Q: What does r²SCAN+U give for CaMo2O4 (space group Fd-3m, no. 227)?
A: The CBM effective mass is 0.50 m_0.